4H-SiC in P63mc, As on Si's site next to a vacancy of C, in its lowest form at each charge | r2SCAN meta-GGA (remark: not checked against measurements) | lowest principal elastic dipole moment at charge +1 and EF = Ev (positive sign: defect expands the lattice): -3.8 eV | intermediate principal double-force moment of the defect (elastic dipole, positive = expansive), charge +1, Fermi level at the top of the valence band: -3.8 eV | P1 in the +1 charge state for EF = Ev (elastic dipole principal values ordered P1 ≥ P2 ≥ P3, positive for dilatation of the crystal): 15.1 eV
ferroelectric orthorhombic HfO2, complex formed by N substituting for O and Ti substituting for Hf (NO–TiHf), global-minimum configuration found for each charge state | r2SCAN meta-GGA (remark: not checked against measurements) | lowest principal elastic dipole moment at charge +3 and EF = Ev (positive sign: defect expands the lattice): -4.4 eV | intermediate principal double-force moment of the defect (elastic dipole, positive = expansive), charge +3, Fermi level at the top of the valence band: 0.5 eV | P1 in the +3 charge state for EF = Ev (elastic dipole principal values ordered P1 ≥ P2 ≥ P3, positive for dilatation of the crystal): 9.4 eV
wurtzite GaN in P63mc, F substituting for N (FN), global-minimum configuration found for each charge state | r2SCAN meta-GGA (remark: not checked against measurements) | lowest eigenvalue of the elastic dipole tensor in charge state 0 (positive for lattice expansion): -1.3 eV | intermediate principal elastic dipole component, charge 0 (sign convention: positive = expansive): 9.1 eV | largest principal value of the elastic dipole tensor in charge state 0 (positive for lattice expansion): 12.9 eV
Si2N2O in Cmc21, complex formed by antisite O on the N sublattice and a Si vacancy (ON–VSi), global-minimum configuration found for each charge state | HSE06 hybrid DFT (remark: not checked against measurements) | lowest principal elastic dipole moment at charge +1 and EF = Ev (positive sign: defect expands the lattice): -17.8 eV | intermediate principal double-force moment of the defect (elastic dipole, positive = expansive), charge +1, Fermi level at the top of the valence band: -13.6 eV | P1 in the +1 charge state for EF = Ev (elastic dipole principal values ordered P1 ≥ P2 ≥ P3, positive for dilatation of the crystal): 2.7 eV